DFT results

With r²SCAN with semicore states, we obtain for a Ga atom (bonded to 4 O at 1.82 to 1.88 Å) (the 3rd highest in coupling of 3 such) in amorphous Ga-Zn oxide (Ga:Zn = 1:1) (defect-free, quenched sample 5) (remark: such values missed their lab check; a learned potential made the glass) a ⁷¹Ga QCC (C_Q) of -10.2 MHz.
Calculations on a Ga atom (bonded to 5 O; 3.27 Å from the defect) at interstitial H (charge +1; as a hydroxyl; nearest metals Ga at 2.5 Å, In at 2.9 Å, In at 2.9 Å, Ga at 3.0 Å and Ga at 3.2 Å) in amorphous InGaO_x (In/Ga = 1/2) with DFT-r2SCAN (remark: such values missed their lab check; a learned potential made the glass; the structure isn't a minimum in HSE06) yield a ⁷¹Ga QCC (C_Q) of 22.3 MHz and an asymmetry parameter of the nuclear quadrupole interaction of 0.61.
With LAK on r²SCAN geometries, we obtain for a Ga atom (bonded to 4 O; 3.47 Å from the defect) at an O vacancy (charge 0; the missing O was bonded to 1 In and 2 Ga; nearest metals Ga at 1.4 Å, In at 1.7 Å, Ga at 2.6 Å, Ga at 3.5 Å and Ga at 3.5 Å) in amorphous InGaO_x (In/Ga = 1/5) (remark: such values missed their lab check; a learned potential made the glass; includes a lasting rearrangement of the glass) a ⁷¹Ga QCC (C_Q) of 11.6 MHz.
Calculations on a Ga atom (bonded to 4 O; 3.22 Å from the defect) at an O vacancy (charge 0; the missing O was bonded to 2 Ga and 1 Zn; nearest metals Ga at 1.7 Å, Zn at 1.7 Å, Ga at 2.4 Å, Ga at 3.2 Å and Ga at 3.5 Å) in amorphous Ga-Zn oxide (Ga:Zn = 2:1) with DFT-r2SCAN (remark: such values missed their lab check; a learned potential made the glass) yield a ⁷¹Ga QCC (C_Q) of 15.8 MHz and an asymmetry parameter of the nuclear quadrupole interaction of 0.53.
Calculations on a Ga atom (bonded to 4 O; 2.48 Å from the defect) at an O vacancy (charge +2; the missing O was bonded to 3 Ga and 1 Zn; nearest metals Zn at 2.3 Å, Ga at 2.4 Å, Ga at 2.5 Å, Ga at 2.6 Å and Ga at 3.2 Å) in amorphous Ga-Zn oxide (Ga:Zn = 5:1) with DFT-r2SCAN (remark: such values missed their lab check; a learned potential made the glass; includes a lasting rearrangement of the glass) yield a ⁷¹Ga QCC (C_Q) of -17.1 MHz and an asymmetry parameter of the nuclear quadrupole interaction of 0.24.
With LAK on r²SCAN geometries, we obtain for a Ga atom (neighbours O at 1.83, 1.85 and 1.91 Å; H at 1.59 Å; nearest metal Zn at 3.08 Å; 1.59 Å from the defect) at interstitial H (charge -1; as H on metal; nearest metals Ga at 1.6 Å, In at 2.3 Å, Zn at 2.7 Å, In at 2.8 Å and In at 3.3 Å) in amorphous In-Ga-Zn-O (In:Ga:Zn = 3:2:1) (remark: such values missed their lab check; a learned potential made the glass; usually not the lowest form at this charge) a ⁷¹Ga QCC (C_Q) of 19.5 MHz and an asymmetry parameter of the nuclear quadrupole interaction of 0.23.
Calculations on a Ga atom (neighbours O at 1.87, 1.88, 1.94 and 2.08 Å; H at 1.71 Å; nearest metal Zn at 2.90 Å; 1.71 Å from the defect) at an O vacancy holding one H (charge -1; as H on metal; the missing O was bonded to 1 In and 2 Ga; nearest metals In at 1.8 Å, Ga at 1.8 Å, Ga at 2.4 Å, Zn at 2.8 Å and In at 2.9 Å) in amorphous In-Ga-Zn oxide (In:Ga:Zn = 2:3:1) with HSE06 on r²SCAN geometries (remark: such values missed their lab check; a learned potential made the glass; metals trap two of the electrons, and in HSE06 such forms are almost never as stable as charge +1) yield a ⁷¹Ga QCC (C_Q) of 32.6 MHz and an asymmetry parameter of the nuclear quadrupole interaction of 0.15.
Calculations on a Ga atom (bonded to 4 O; to 5 O without the defect; 3.94 Å from the defect) at an O vacancy with one H 3.0 Å away (charge -1; as H on metal; the missing O was bonded to 3 Ga; the metals nearest to the vacant site are Ga at 1.0 Å, Ga at 1.8 Å, Ga at 2.5 Å, Ga at 3.0 Å and Ga at 3.2 Å) in Ga2O3 with an amorphous structure with LAK on r²SCAN geometries (remark: such values missed their lab check; a learned potential made the glass; metals trap two of the electrons; includes a lasting rearrangement of the glass) yield a ⁷¹Ga QCC (C_Q) of 15.7 MHz.
Calculations on a Ga atom (bonded to 5 O at 1.87 to 2.09 Å) in amorphous In-Ga-Zn-O (In:Ga:Zn = 1:4:1) (defect-free, quenched sample 5) with LAK on r²SCAN geometries (remark: such values missed their lab check; a learned potential made the glass) yield a ⁷¹Ga QCC (C_Q) of -25.3 MHz.
With LAK on r²SCAN geometries, we obtain for a Ga atom (bonded to 5 O at 1.85 to 2.10 Å) in amorphous In-Ga-Zn-O (In:Ga:Zn = 1:2:1) (defect-free, quenched sample 7) (remark: such values missed their lab check; a learned potential made the glass) a ⁷¹Ga QCC (C_Q) of -11.4 MHz.
With DFT-r2SCAN, we obtain for a Ga atom (bonded to 4 O; 2.90 Å from the defect) at an O vacancy holding two H (charge +2; as one H on metal and a hydroxyl; the missing O was bonded to 2 Ga and 1 Zn; nearest metals Ga at 1.9 Å, Ga at 1.9 Å, Ga at 2.9 Å, Zn at 3.0 Å and Zn at 3.3 Å) in amorphous GaZnO_x (Ga/Zn = 1/2) (remark: such values missed their lab check; a learned potential made the glass) a ⁷¹Ga QCC (C_Q) of -5.6 MHz and an asymmetry parameter of the nuclear quadrupole interaction of 0.64.
Calculations on a Ga atom (bonded to 4 O; 2.80 Å from the defect) at interstitial H (charge -1; as a hydroxyl; nearest metals In at 2.6 Å, In at 2.6 Å, Ga at 2.8 Å, Ga at 2.9 Å and In at 2.9 Å) in amorphous InGaO_x (In/Ga = 2/1) with LAK on r²SCAN geometries (remark: such values missed their lab check; a learned potential made the glass; it may ionize in a larger cell; metals trap two of the electrons, and in HSE06 such forms are almost never as stable as charge +1; includes a lasting rearrangement of the glass) yield a ⁷¹Ga QCC (C_Q) of -11.8 MHz.